First-principles data

According to r2SCAN+rVV10, initially clean Si(100)-p(2×2) with buckled dimers after adsorption of 1.7 I atoms per nm² (1.18 nm² cell) (remark: from a provisional projection) has a mean I-Si ICOHP for added iodine bonded to 1 Si of -5.44 eV and a mean ICOBI per I–Si bond, added I with 1 Si neighbors of 0.95.